LDA gives HfW₃S₄O₄ in Cmmm (remark: doubtful: it includes the strain energy of another functional's geometry) an energy of formation of -1.57 eV per atom.